Relaxed structures from a DFT study of a regular Si-O bond near the interface of SiO2 on the polar faces of 4H-SiC (model 4)

They can include metastable forms and reference structures, such as a clean host or a free molecule. Learned potentials proposed many of the starting structures, and made any amorphous part.

A reaction's end (C92H10O62Si118), relaxed in r2SCAN:
282
Lattice="11.0972 0 0 -0.4268 11.089 0 -0.2095 -0.4619 25.8273" pbc="T T T"
C 8.888 4.114 0.65
C 10.21 9.21 0.555
C 1.647 0.385 0.71
C 9.739 1.117 0.719
C 6.714 1.914 0.684
C 0.765 3.321 0.712
C 7.177 9.959 0.683
C 4.182 10.658 0.737
C 3.771 2.568 0.828
C 5.923 4.712 0.812
C 2.948 5.527 0.778
C -0.042 6.273 0.761
C 8.046 7.027 0.792
C 5.072 7.731 0.825
C 2.183 8.554 0.762
Si 6.316 0.148 1.253
Si 0.353 1.6 1.345
Si 8.453 2.366 1.299
Si 10.597 4.563 1.343
Si 1.681 6.781 1.304
Si 9.77 7.515 1.309
Si 0.804 9.74 1.309
Si 8.92 10.454 1.259
Si 3.351 0.835 1.373
Si 2.481 3.811 1.355
Si 7.63 5.299 1.374
Si 4.646 6.001 1.364
Si 6.771 8.234 1.383
Si 5.447 3.052 1.515
Si 3.842 8.966 1.512
C 6.352 0.125 3.194
C 0.366 1.594 3.234
C 8.474 2.346 3.212
C 10.606 4.554 3.237
C 1.665 6.786 3.219
C 9.768 7.521 3.217
C 0.797 9.721 3.214
C 8.914 10.458 3.183
C 3.358 0.842 3.264
C 5.48 3.057 3.349
C 2.494 3.809 3.255
C 7.628 5.291 3.264
C 4.659 6.014 3.265
C 6.779 8.254 3.266
C 3.812 8.982 3.346
Si 9.753 1.101 3.841
Si -0.05 6.288 3.848
Si 10.187 9.236 3.849
Si 7.205 9.983 3.847
Si 1.645 0.358 3.865
Si 6.783 1.83 3.885
Si 3.762 2.57 3.909
Si 0.786 3.321 3.869
Si 8.907 4.058 3.873
Si 5.928 4.795 3.911
Si 2.935 5.539 3.865
Si 8.065 7.022 3.873
Si 5.088 7.74 3.914
Si 2.078 8.495 3.882
Si 4.232 10.723 3.893
C 9.755 1.101 5.742
C -0.055 6.282 5.742
C 10.186 9.241 5.743
C 7.203 9.983 5.747
C 1.648 0.363 5.754
C 6.783 1.835 5.774
C 3.778 2.575 5.783
C 0.789 3.319 5.755
C 8.909 4.054 5.762
C 5.929 4.798 5.785
C 2.933 5.541 5.752
C 8.059 7.018 5.762
C 5.077 7.752 5.787
C 2.074 8.5 5.764
C 4.226 10.722 5.775
Si 8.058 0.608 6.404
Si 5.074 1.35 6.413
Si 2.069 2.093 6.395
Si 10.184 2.822 6.396
Si 7.208 3.562 6.41
Si 4.213 4.306 6.391
Si 1.222 5.046 6.376
Si 9.337 5.782 6.386
Si 6.351 6.522 6.409
Si 3.36 7.264 6.392
Si 0.366 8.007 6.386
Si 8.479 8.748 6.384
Si 5.503 9.486 6.405
Si 2.511 10.227 6.391
Si 10.609 10.965 6.383
C -0.058 -0.116 8.278
C 8.056 0.611 8.303
C 5.075 1.347 8.307
C 2.074 2.103 8.281
C 10.185 2.822 8.302
C 7.21 3.564 8.308
C 4.218 4.303 8.271
C 1.224 5.046 8.262
C 9.331 5.781 8.279
C 6.339 6.523 8.294
C 3.36 7.265 8.28
C 0.366 8.009 8.281
C 8.476 8.749 8.279
C 5.501 9.487 8.306
C 2.512 10.23 8.283
Si 1.656 0.381 8.895
Si 9.755 1.097 8.94
Si 6.781 1.843 8.943
Si 3.788 2.583 8.898
Si 0.794 3.334 8.918
Si 8.918 4.061 8.936
Si 5.918 4.793 8.913
Si 2.935 5.529 8.883
Si -0.055 6.271 8.889
Si 8.045 7.016 8.895
Si 5.062 7.763 8.921
Si 2.083 8.501 8.896
Si 10.181 9.252 8.897
Si 7.21 9.98 8.938
Si 4.216 10.711 8.939
C 1.662 0.394 10.765
C 9.749 1.095 10.848
C 6.781 1.846 10.841
C 3.792 2.578 10.77
C 0.793 3.343 10.815
C 8.923 4.066 10.842
C 5.911 4.788 10.796
C 2.939 5.516 10.751
C -0.051 6.272 10.763
C 8.038 7.016 10.764
C 5.058 7.766 10.816
C 2.083 8.498 10.774
C 10.186 9.259 10.777
C 7.21 9.983 10.842
C 4.214 10.707 10.847
Si 9.762 7.515 11.335
Si 3.367 0.883 11.435
Si 0.368 1.609 11.416
Si 5.471 3.062 11.447
Si 2.525 3.79 11.417
Si 7.612 5.29 11.42
Si 4.626 6.029 11.399
Si 1.668 6.752 11.359
Si 6.777 8.255 11.434
Si 0.812 9.758 11.364
Si 6.353 0.123 11.484
Si 8.485 2.347 11.494
Si 10.628 4.585 11.498
Si 3.762 8.978 11.484
Si 8.916 10.449 11.52
C 1.702 6.7 13.202
C 9.756 7.513 13.153
C 0.852 9.806 13.207
C 0.354 1.616 13.274
C 2.637 3.673 13.32
C 7.573 5.279 13.304
C 4.606 6.033 13.271
C 6.783 8.249 13.326
C 6.351 0.127 13.384
C 3.404 1.034 13.353
C 8.467 2.362 13.419
C 5.316 3.017 13.365
C 10.655 4.61 13.507
C 3.741 8.98 13.461
C 8.923 10.42 13.552
C 3.78 2.58 13.787
Si 8.103 7.019 13.827
Si 1.672 0.425 13.874
Si 5.818 4.779 13.902
Si 2.938 5.466 13.881
Si 0.007 6.482 13.944
Si 5.093 7.712 13.935
Si 1.908 8.43 13.937
Si 10.354 9.109 13.949
Si 9.783 1.114 14.01
Si 6.733 1.865 14.013
Si 0.866 3.29 13.968
Si 8.867 4.116 14.029
Si 4.19 10.762 13.974
Si 7.138 9.943 14.068
H 3.762 2.594 14.881
C 0.387 8.018 15.161
O 8.426 6.983 15.441
O 1.5 0.45 15.522
O 5.649 4.898 15.532
O 2.817 5.437 15.514
O 10.058 1.221 15.644
O 6.912 1.93 15.644
O 0.893 3.027 15.613
O 5.367 7.504 15.552
O 4.241 10.688 15.617
O 8.603 4.351 15.654
O 6.756 9.869 15.696
Si 0.475 1.546 16.18
H 0.389 8.075 16.243
Si 8.448 5.748 16.497
Si 5.602 6.207 16.513
Si 5.438 10.222 16.614
Si 2.889 5.505 17.124
Si 6.715 1.855 17.243
O 7.035 6.02 17.304
O 9.775 5.752 17.405
O 1.432 6.107 17.53
O 4.297 6.276 17.48
O 6.233 0.364 17.582
O 5.522 2.876 17.604
O 4.851 9.2 17.749
O 0.582 1.468 17.767
O 3.19 4.123 17.914
O 8.022 2.018 18.201
Si -0.033 6.217 18.239
O -0.36 7.772 18.585
Si 4.466 3.454 18.676
O 10.477 10.398 19.135
Si 0.238 0.885 19.229
Si 4.556 9.643 19.295
O 3.92 -0.232 19.436
O 3.74 2.317 19.519
O 0.032 5.238 19.549
Si -0.036 8.971 19.621
O 5.396 4.333 19.701
O 10.121 1.793 19.81
Si 8.502 1.96 19.766
O 1.562 9.045 19.766
O 5.929 10.01 20.009
O 1.578 0.948 20.136
Si 3.196 0.987 20.201
O 2.211 6.495 20.209
O 3.99 8.394 20.155
O 7.926 3.365 20.371
Si 2.503 8.041 20.618
O 7.965 0.745 20.713
Si 1.068 5.467 20.754
Si 6.455 3.872 20.86
O 8.226 9.247 20.917
O 10.568 8.516 21.098
Si 7.054 10.336 21.076
O 1.811 4.176 21.4
H 4.634 6.433 21.412
O 5.811 2.572 21.573
O 8.596 6.744 21.733
O 3.64 1.083 21.769
Si 9.145 8.265 21.798
O 6.612 5.086 21.906
O 0.375 6.186 22.028
H 4.425 6.547 22.111
O 2.132 8.209 22.204
Si 4.575 2.168 22.512
O 6.554 10.065 22.601
Si 7.522 6.095 22.765
O 3.808 3.539 22.921
Si 2.446 4.375 22.898
Si 1.365 7.028 23.032
O 2.568 5.95 23.34
O 6.657 7.366 23.384
O 9.172 8.584 23.402
Si 6.257 8.937 23.733
O 5.203 1.556 23.884
O 8.274 5.186 23.918
O 4.646 9.016 23.95
O 7.657 2.558 24.047
O 2.974 -0.353 24.141
O 0.987 1.415 24.109
O 10.131 3.249 24.096
O 1.498 3.888 24.084
O -0.016 10.052 24.074
O 0.307 7.467 24.176
Si 10.359 8.684 24.515
Si 8.665 3.729 24.587
Si 1.477 -0.007 24.681
Si 0.479 2.831 24.694
Si 6.275 2.282 24.859
Si 3.471 9.616 24.873
O 7.043 9.463 25.054
O 5.744 3.841 25.219
O 2.45 8.323 25.198
H 9.536 0.665 25.446
H 2.774 5.076 25.515
H -0.256 5.794 25.494
H 7.797 6.566 25.529
H 3.627 2.119 25.562
H 4.805 7.274 25.56

A reaction's end (C92H10O62Si118), relaxed in r2SCAN:
282
Lattice="11.0972 0 0 -0.4268 11.089 0 -0.2095 -0.4619 25.8273" pbc="T T T"
C 8.884 4.119 0.644
C 10.213 9.212 0.555
C 1.645 0.391 0.71
C 9.738 1.121 0.718
C 6.713 1.915 0.688
C 0.761 3.327 0.711
C 7.176 9.962 0.683
C 4.18 10.664 0.741
C 3.769 2.573 0.829
C 5.921 4.714 0.811
C 2.946 5.532 0.778
C -0.044 6.277 0.761
C 8.046 7.03 0.789
C 5.071 7.734 0.825
C 2.182 8.559 0.765
Si 6.315 0.15 1.256
Si 0.351 1.606 1.345
Si 8.451 2.37 1.298
Si 10.593 4.567 1.341
Si 1.68 6.786 1.305
Si 9.77 7.518 1.309
Si 0.804 9.745 1.311
Si 8.92 10.457 1.257
Si 3.349 0.84 1.376
Si 2.479 3.815 1.355
Si 7.628 5.303 1.373
Si 4.645 6.005 1.363
Si 6.771 8.237 1.381
Si 5.445 3.055 1.516
Si 3.842 8.969 1.514
C 6.351 0.127 3.196
C 0.365 1.597 3.234
C 8.472 2.348 3.212
C 10.604 4.556 3.236
C 1.664 6.789 3.22
C 9.766 7.523 3.218
C 0.796 9.724 3.215
C 8.913 10.46 3.183
C 3.356 0.845 3.266
C 5.478 3.059 3.35
C 2.491 3.812 3.255
C 7.626 5.293 3.263
C 4.657 6.016 3.265
C 6.777 8.255 3.266
C 3.811 8.985 3.348
Si 9.752 1.103 3.841
Si -0.052 6.29 3.848
Si 10.185 9.238 3.85
Si 7.204 9.985 3.848
Si 1.643 0.361 3.867
Si 6.782 1.832 3.885
Si 3.76 2.572 3.911
Si 0.784 3.324 3.869
Si 8.905 4.061 3.874
Si 5.927 4.798 3.911
Si 2.933 5.541 3.865
Si 8.063 7.024 3.873
Si 5.087 7.742 3.915
Si 2.077 8.497 3.883
Si 4.23 10.725 3.895
C 9.753 1.102 5.742
C -0.056 6.283 5.742
C 10.184 9.242 5.744
C 7.202 9.984 5.748
C 1.647 0.364 5.756
C 6.782 1.836 5.775
C 3.777 2.576 5.784
C 0.787 3.32 5.755
C 8.907 4.055 5.762
C 5.927 4.798 5.786
C 2.931 5.542 5.753
C 8.057 7.019 5.763
C 5.076 7.753 5.788
C 2.073 8.501 5.765
C 4.225 10.723 5.777
Si 8.057 0.609 6.405
Si 5.072 1.351 6.414
Si 2.067 2.093 6.396
Si 10.183 2.823 6.397
Si 7.207 3.562 6.41
Si 4.212 4.307 6.392
Si 1.221 5.046 6.377
Si 9.335 5.782 6.387
Si 6.35 6.523 6.411
Si 3.359 7.265 6.393
Si 0.365 8.008 6.387
Si 8.478 8.749 6.385
Si 5.502 9.487 6.407
Si 2.509 10.228 6.393
Si 10.608 10.966 6.384
C -0.059 -0.117 8.279
C 8.054 0.61 8.304
C 5.074 1.346 8.309
C 2.072 2.102 8.283
C 10.184 2.821 8.303
C 7.208 3.563 8.309
C 4.216 4.302 8.273
C 1.222 5.045 8.264
C 9.33 5.781 8.28
C 6.338 6.522 8.295
C 3.358 7.264 8.281
C 0.364 8.009 8.282
C 8.474 8.748 8.281
C 5.5 9.487 8.308
C 2.511 10.229 8.285
Si 1.655 0.38 8.897
Si 9.754 1.096 8.941
Si 6.779 1.842 8.944
Si 3.787 2.582 8.9
Si 0.792 3.333 8.919
Si 8.917 4.06 8.937
Si 5.916 4.792 8.914
Si 2.934 5.528 8.885
Si -0.057 6.271 8.89
Si 8.043 7.016 8.896
Si 5.061 7.762 8.923
Si 2.082 8.5 8.898
Si 10.18 9.252 8.899
Si 7.208 9.979 8.94
Si 4.214 10.71 8.941
C 1.661 0.393 10.768
C 9.748 1.093 10.85
C 6.78 1.844 10.842
C 3.791 2.576 10.772
C 0.791 3.341 10.817
C 8.921 4.065 10.844
C 5.91 4.786 10.798
C 2.937 5.514 10.752
C -0.052 6.27 10.764
C 8.037 7.014 10.766
C 5.056 7.764 10.818
C 2.082 8.496 10.777
C 10.185 9.257 10.78
C 7.209 9.981 10.844
C 4.212 10.705 10.849
Si 9.761 7.513 11.338
Si 3.366 0.88 11.439
Si 0.367 1.607 11.419
Si 5.47 3.059 11.448
Si 2.523 3.787 11.419
Si 7.611 5.288 11.422
Si 4.625 6.027 11.401
Si 1.666 6.75 11.361
Si 6.775 8.252 11.437
Si 0.81 9.756 11.367
Si 6.351 0.12 11.486
Si 8.484 2.345 11.496
Si 10.627 4.583 11.499
Si 3.761 8.976 11.488
Si 8.914 10.447 11.522
C 1.701 6.697 13.204
C 9.754 7.51 13.156
C 0.85 9.803 13.211
C 0.352 1.613 13.277
C 2.635 3.669 13.321
C 7.572 5.275 13.306
C 4.605 6.029 13.272
C 6.781 8.244 13.329
C 6.349 0.123 13.385
C 3.402 1.03 13.358
C 8.466 2.358 13.42
C 5.316 3.012 13.367
C 10.654 4.607 13.508
C 3.74 8.977 13.467
C 8.921 10.416 13.554
C 3.779 2.577 13.79
Si 8.101 7.015 13.832
Si 1.67 0.422 13.879
Si 5.816 4.773 13.902
Si 2.936 5.462 13.88
Si 0.006 6.479 13.946
Si 5.092 7.706 13.941
Si 1.906 8.427 13.94
Si 9.781 1.11 14.012
Si 6.733 1.861 14.014
Si 0.864 3.286 13.971
Si 8.867 4.112 14.03
Si 10.352 9.106 13.951
Si 4.189 10.758 13.982
Si 7.135 9.939 14.068
H 3.762 2.592 14.883
C 0.385 8.014 15.164
O 8.425 6.977 15.447
O 1.497 0.448 15.527
O 5.645 4.888 15.531
O 2.813 5.433 15.512
O 10.055 1.216 15.646
O 6.92 1.918 15.645
O 0.889 3.024 15.617
O 5.367 7.493 15.557
O 4.242 10.682 15.627
O 8.607 4.346 15.656
O 6.749 9.861 15.692
Si 0.47 1.543 16.186
H 0.388 8.07 16.245
Si 8.448 5.74 16.502
Si 5.6 6.193 16.516
Si 5.439 10.21 16.624
Si 2.886 5.49 17.122
Si 6.713 1.847 17.243
O 7.032 6 17.305
O 9.772 5.744 17.416
O 1.433 6.095 17.534
O 4.295 6.257 17.482
O 6.251 0.351 17.589
O 5.502 2.854 17.581
H 8.123 8.915 17.676
O 0.572 1.465 17.774
O 4.847 9.191 17.762
O 3.176 4.101 17.903
O 8.007 2.04 18.215
Si -0.03 6.209 18.243
H 7.917 8.725 18.363
O -0.344 7.767 18.58
Si 4.454 3.431 18.659
O 10.491 10.389 19.145
Si 0.234 0.881 19.238
Si 4.57 9.616 19.317
O 3.931 -0.263 19.468
O 3.741 2.288 19.504
O 0.041 5.24 19.561
Si -0.022 8.959 19.622
O 5.382 4.317 19.675
O 10.109 1.785 19.817
Si 8.49 1.978 19.778
O 1.58 9.02 19.764
O 5.954 9.984 20.011
O 1.579 0.939 20.139
Si 3.198 0.968 20.206
O 2.242 6.474 20.233
O 4.021 8.363 20.194
O 7.913 3.385 20.39
Si 2.52 8.027 20.627
O 7.94 0.766 20.721
Si 1.081 5.457 20.764
Si 6.429 3.892 20.854
O 8.255 9.285 20.949
O 10.575 8.491 21.093
Si 7.059 10.35 21.087
O 1.813 4.158 21.405
O 5.798 2.598 21.586
O 8.57 6.753 21.721
O 3.643 1.077 21.772
Si 9.153 8.261 21.803
O 6.534 5.143 21.872
O 0.392 6.177 22.041
O 2.139 8.216 22.208
Si 4.572 2.161 22.522
O 6.547 10.082 22.607
Si 7.484 6.107 22.746
Si 2.448 4.374 22.903
O 3.79 3.513 22.956
Si 1.389 7.026 23.035
O 2.616 5.956 23.303
O 6.633 7.382 23.372
O 9.186 8.559 23.41
Si 6.245 8.95 23.733
O 5.208 1.541 23.887
O 8.234 5.176 23.886
O 4.638 9.033 23.949
O 7.655 2.549 24.047
O 2.968 -0.344 24.144
O 0.993 1.434 24.109
O 10.122 3.259 24.092
O 1.474 3.93 24.087
O -0.021 10.061 24.075
O 0.331 7.469 24.18
Si 10.374 8.681 24.518
Si 8.652 3.734 24.577
Si 1.471 0.006 24.681
Si 0.473 2.849 24.692
Si 6.274 2.276 24.862
Si 3.466 9.627 24.877
O 7.04 9.464 25.054
O 5.744 3.837 25.219
O 2.454 8.329 25.202
H 9.535 0.67 25.445
H 2.774 5.08 25.515
H -0.257 5.798 25.494
H 7.798 6.568 25.526
H 3.625 2.123 25.562
H 4.802 7.278 25.56

A reaction's end (C92H10O62Si118), relaxed in r2SCAN:
282
Lattice="11.0972 0 0 -0.4268 11.089 0 -0.2095 -0.4619 25.8273" pbc="T T T"
C 10.196 9.201 0.563
C 1.627 0.38 0.718
C 9.72 1.109 0.726
C 6.695 1.904 0.695
C 0.744 3.316 0.718
C 8.867 4.108 0.651
C 7.158 9.95 0.69
C 4.163 10.652 0.749
C 3.751 2.561 0.836
C 5.904 4.702 0.818
C 2.929 5.52 0.785
C -0.061 6.265 0.769
C 8.029 7.018 0.797
C 5.053 7.723 0.833
C 2.165 8.547 0.772
Si 6.298 0.138 1.263
Si 8.434 2.359 1.305
Si 10.576 4.556 1.349
Si 1.662 6.774 1.312
Si 9.752 7.507 1.317
Si 0.787 9.733 1.318
Si 8.902 10.445 1.265
Si 3.331 0.828 1.383
Si 0.333 1.594 1.352
Si 2.462 3.804 1.363
Si 7.611 5.291 1.38
Si 4.627 5.993 1.37
Si 6.753 8.225 1.389
Si 5.428 3.043 1.524
Si 3.825 8.958 1.521
C 6.333 0.116 3.204
C 0.347 1.586 3.242
C 8.455 2.337 3.22
C 10.586 4.545 3.243
C 1.646 6.777 3.227
C 9.749 7.511 3.225
C 0.779 9.713 3.223
C 8.896 10.449 3.19
C 3.338 0.833 3.273
C 2.474 3.8 3.263
C 7.609 5.282 3.27
C 4.64 6.005 3.272
C 6.76 8.244 3.273
C 5.461 3.047 3.357
C 3.794 8.973 3.355
Si 9.734 1.091 3.848
Si 1.626 0.349 3.874
Si 6.764 1.82 3.893
Si 3.743 2.561 3.918
Si 0.767 3.312 3.877
Si 8.888 4.049 3.881
Si 5.909 4.786 3.919
Si 2.916 5.529 3.872
Si -0.069 6.278 3.855
Si 8.046 7.012 3.881
Si 5.07 7.73 3.922
Si 2.06 8.486 3.891
Si 10.168 9.226 3.857
Si 7.187 9.973 3.855
Si 4.213 10.714 3.902
C 9.736 1.091 5.75
C -0.074 6.271 5.75
C 1.629 0.352 5.763
C 6.764 1.825 5.782
C 3.759 2.565 5.792
C 0.77 3.308 5.763
C 8.89 4.043 5.77
C 5.91 4.787 5.793
C 2.914 5.53 5.76
C 8.04 7.007 5.77
C 5.059 7.742 5.795
C 2.056 8.489 5.773
C 10.167 9.23 5.751
C 7.185 9.972 5.755
C 4.207 10.711 5.784
Si 8.04 0.597 6.412
Si 5.055 1.339 6.421
Si 2.05 2.082 6.403
Si 10.165 2.811 6.404
Si 7.189 3.551 6.418
Si 4.194 4.295 6.4
Si 1.204 5.035 6.384
Si 9.318 5.771 6.394
Si 6.332 6.511 6.418
Si 3.342 7.254 6.401
Si 0.347 7.996 6.394
Si 8.461 8.737 6.392
Si 5.484 9.475 6.414
Si 2.492 10.216 6.4
Si 10.59 10.954 6.391
C 11.02 -0.128 8.287
C 8.037 0.598 8.312
C 5.056 1.335 8.316
C 2.055 2.091 8.29
C 10.166 2.81 8.31
C 7.191 3.552 8.316
C 4.199 4.29 8.28
C 1.205 5.034 8.271
C 9.312 5.769 8.287
C 6.32 6.511 8.303
C 3.341 7.252 8.289
C 0.347 7.997 8.29
C 8.457 8.736 8.289
C 5.482 9.475 8.315
C 2.493 10.218 8.293
Si 1.637 0.368 8.904
Si 9.736 1.084 8.949
Si 3.769 2.57 8.908
Si 0.775 3.322 8.926
Si 8.899 4.048 8.945
Si 5.899 4.78 8.922
Si 2.917 5.516 8.892
Si -0.074 6.259 8.898
Si 8.026 7.004 8.904
Si 5.043 7.75 8.931
Si 2.064 8.488 8.906
Si 10.163 9.24 8.907
Si 7.191 9.967 8.947
Si 4.197 10.699 8.949
Si 6.762 1.83 8.952
C 1.644 0.381 10.775
C 6.762 1.832 10.85
C 3.773 2.564 10.779
C 0.774 3.329 10.824
C 5.892 4.774 10.806
C 2.92 5.502 10.76
C -0.07 6.259 10.772
C 8.019 7.002 10.774
C 5.039 7.753 10.826
C 2.064 8.484 10.784
C 10.167 9.245 10.787
C 9.73 1.081 10.857
C 8.904 4.053 10.851
C 7.191 9.969 10.852
C 4.195 10.693 10.857
Si 9.743 7.501 11.345
Si 3.349 0.869 11.446
Si 0.349 1.596 11.426
Si 2.505 3.776 11.427
Si 7.594 5.276 11.43
Si 4.607 6.015 11.409
Si 1.649 6.738 11.368
Si 6.758 8.24 11.444
Si 0.793 9.744 11.374
Si 6.334 0.109 11.493
Si 8.467 2.334 11.503
Si 5.452 3.047 11.456
Si 10.609 4.571 11.507
Si 3.744 8.964 11.495
Si 8.896 10.435 11.529
C 1.683 6.686 13.211
C 9.736 7.498 13.164
C 0.833 9.791 13.218
C 0.335 1.601 13.285
C 2.618 3.657 13.329
C 7.555 5.263 13.314
C 4.587 6.018 13.28
C 6.764 8.232 13.336
C 6.331 0.111 13.393
C 3.385 1.019 13.366
C 8.448 2.347 13.427
C 5.298 3.001 13.374
C 10.636 4.595 13.515
C 3.723 8.965 13.474
C 8.903 10.405 13.562
C 3.761 2.565 13.797
Si 8.084 7.003 13.839
Si 1.652 0.41 13.886
Si 5.799 4.762 13.909
Si 2.919 5.45 13.888
Si 5.074 7.694 13.948
Si 1.889 8.415 13.947
Si 9.764 1.098 14.02
Si 6.715 1.849 14.022
Si 0.846 3.275 13.979
Si 8.85 4.1 14.037
Si -0.011 6.467 13.953
Si 10.335 9.094 13.959
Si 4.172 10.746 13.99
Si 7.117 9.927 14.075
H 3.745 2.58 14.891
C 0.368 8.002 15.171
O 1.479 0.436 15.535
O 5.627 4.876 15.539
O 2.795 5.421 15.52
O 8.407 6.965 15.455
O 0.871 3.012 15.624
O 5.35 7.481 15.565
O 4.224 10.671 15.634
O 10.037 1.205 15.654
O 6.903 1.906 15.653
O 8.59 4.334 15.663
O 6.731 9.849 15.7
Si 0.453 1.531 16.194
H 0.37 8.058 16.253
Si 8.431 5.728 16.51
Si 5.582 6.181 16.523
Si 5.42 10.199 16.632
Si 2.869 5.478 17.13
Si 6.696 1.835 17.251
O 7.015 5.987 17.313
O 9.754 5.731 17.424
O 1.415 6.083 17.541
O 4.277 6.245 17.489
O 6.232 0.34 17.596
O 5.485 2.843 17.588
H 8.098 8.892 17.681
O 0.554 1.453 17.782
O 4.829 9.179 17.769
O 3.159 4.089 17.91
O 7.99 2.027 18.222
Si -0.048 6.197 18.251
H 7.899 8.708 18.372
O -0.361 7.754 18.588
Si 4.436 3.418 18.667
Si 0.216 0.868 19.245
O 10.474 10.376 19.153
Si 4.553 9.603 19.324
O 3.914 -0.276 19.477
O 3.723 2.275 19.511
O 0.024 5.227 19.568
Si -0.039 8.947 19.63
O 5.364 4.305 19.683
O 10.091 1.772 19.825
Si 8.472 1.966 19.786
O 1.563 9.008 19.771
O 5.937 9.97 20.017
O 1.561 0.927 20.147
Si 3.181 0.956 20.214
O 2.224 6.462 20.24
O 4.004 8.35 20.201
O 7.895 3.373 20.397
Si 2.503 8.014 20.635
O 7.921 0.754 20.728
Si 1.064 5.444 20.771
Si 6.412 3.88 20.861
O 8.238 9.274 20.957
O 10.559 8.479 21.101
Si 7.041 10.337 21.095
O 1.796 4.146 21.413
O 5.78 2.586 21.594
O 8.552 6.741 21.728
O 3.625 1.065 21.78
Si 9.136 8.25 21.811
O 6.517 5.131 21.88
O 0.375 6.165 22.049
O 2.122 8.204 22.215
Si 4.554 2.15 22.53
O 6.529 10.07 22.614
Si 7.467 6.096 22.753
Si 2.43 4.362 22.91
O 3.773 3.501 22.964
Si 1.372 7.014 23.042
O 2.599 5.944 23.31
O 6.615 7.37 23.379
O 9.169 8.547 23.418
Si 6.228 8.938 23.741
O 5.19 1.529 23.894
O 8.217 5.165 23.893
O 4.621 9.021 23.957
O 0.976 1.422 24.116
O 7.638 2.537 24.054
O 10.104 3.247 24.099
O 1.456 3.918 24.095
O -0.039 10.05 24.083
O 2.951 -0.355 24.151
O 0.314 7.457 24.188
Si 10.357 8.669 24.526
Si 8.635 3.722 24.584
Si 1.454 -0.006 24.689
Si 0.455 2.837 24.7
Si 6.257 2.264 24.869
Si 3.448 9.615 24.884
O 7.022 9.453 25.061
O 5.727 3.825 25.226
O 2.436 8.317 25.21
H 9.518 0.658 25.453
H 2.757 5.069 25.522
H -0.274 5.787 25.501
H 7.781 6.557 25.533
H 3.607 2.111 25.57
H 4.785 7.267 25.567
